Computed values

| compound | symmetry | functional | result |
|---|---|---|---|
| BiIn4SnSe8 | R3m | r²SCAN+rVV10 | worst-axis resistivity scaling figure of merit ρ$_0$ × λ 61.6 ×10⁻¹⁶ Ω m² |
| tantalum gold carbide Ta$_3$AuC$_2$ | P6$_3$/mmc, #194 | r²SCAN | worst-axis resistivity scaling figure of merit ρ$_0$ × λ 20.6 ×10⁻¹⁶ Ω m² |
| LaPdAl | Pbcm | r²SCAN | worst-axis resistivity scaling figure of merit ρ$_0$ × λ 24.5 ×10⁻¹⁶ Ω m² |
| La$_2$Co$_2$Cu intermetallic | Immm, #71 | r²SCAN | worst-axis resistivity scaling figure of merit ρ$_0$ × λ 30.5 ×10⁻¹⁶ Ω m² |
| MoNiAu$_2$ intermetallic | P4mm, #99 | r²SCAN | worst-axis resistivity scaling figure of merit ρ$_0$ × λ 13.6 ×10⁻¹⁶ Ω m² |
| hafnium iron germanide Hf$_6$FeGe$_2$ | P$\bar{6}$2m, #189 | r²SCAN | worst-axis resistivity scaling figure of merit ρ$_0$ × λ 30.4 ×10⁻¹⁶ Ω m²; transport spin polarization 24 % |
| La3Ir2Zn4 | C2/m | r²SCAN | worst-axis resistivity scaling figure of merit ρ$_0$ × λ 21.3 ×10⁻¹⁶ Ω m² |
| Pd$_5$PtSn$_2$ intermetallic | Pbam, #55 | r²SCAN | worst-axis resistivity scaling figure of merit ρ$_0$ × λ 76.1 ×10⁻¹⁶ Ω m² |